First-principles data

Crystal & System & Theory & Remark & Y 3d5/2 binding energy shift relative to the substrate peak [eV] \\
\hline
bixbyite-type Y$_{2}$O$_{3}$(111) fluorinated to 9.3 F atoms/nm² & surface Y atom (bonded to 3 O and 3 F; 1.0 Å below the surface's top heavy atom; one of 2 alike) & PBEsol ΔSCF on r2SCAN+rVV10 geometries & its lab check passed, but had no case like this; one of several forms of this termination; less sure for a transition metal in a compound & 1.56 \\